crystal	case	method	remark	harmonic vibrational wavenumber ν̃ [1/cm]
α-cristobalite SiO₂(101) surface with 4.9 single silanol groups per nm²	band of the rock of CH3 bonded to Si (the 3rd highest in wavenumber of 3 such; one mode per cell) at the reacting site before the step O-SiMe3* + Al2Me6 → O-Al2Me5* + SiMe4 (earlier: SiMe3(NMe2) binds at O-H and loses NMe2 as HNMe2), simulation cell of 1.6 nm²	rev-vdW-DF2	such values missed their lab check in r2SCAN+rVV10	658
a-Si₃N₄ surface model with NH₂ and NH terminations (areal densities of 4.3 and 4.3 nm⁻², respectively)	band of the antisymmetric N-H stretch of weakly hydrogen-bonded NH2 bonded to Hf and Si (one mode per cell) at the reacting site after the step N-H* + HfCl4 → N-HfCl3* + HCl, simulation cell of 1.2 nm²	rev-vdW-DF2	such values missed their lab check in r2SCAN+rVV10; one small patch, and a learned potential made the glass; the product may have lower forms	3427
2×1-reconstructed (100) face of silicon with one hydrogen atom chemisorbed on every dimer atom	band of the symmetric stretch of H bonded to Ru and Si (mixed with the antisymmetric stretch of H bonded to Ru and Si; one mode per cell) at the reacting site after the step Si-H* + Ru(EtCp)(dmpd) → Si-Ru(EtCp)* + Hdmpd (dmpd = 2,4-dimethylpentadienyl), simulation cell of 1.2 nm²	rev-vdW-DF2	the product may have lower forms	1579
amorphous InGaZnO₄ with a surface OH density of 6.9 nm⁻²	band of the bend of OH bonded to Ga and In (mixed with the Si-O stretch of O bonded to Ga and Si; one mode per cell) at the reacting site after the step O-H* + O-SiH3* → (O)2SiH2* + H2 (earlier: SiH3(NiPr2) binds at O-H and loses NiPr2 as HNiPr2), simulation cell of 1.2 nm²	rev-vdW-DF2	such values missed their lab check in r2SCAN+rVV10; one small patch, and a learned potential made the glass; the product may have lower forms	927